According to PET-MAD-S 1.6+D3(BJ) (machine-learned potential), AlSeCl [Pmmn] (at 0.5 GPa) has a volume of 21 Å³/atom.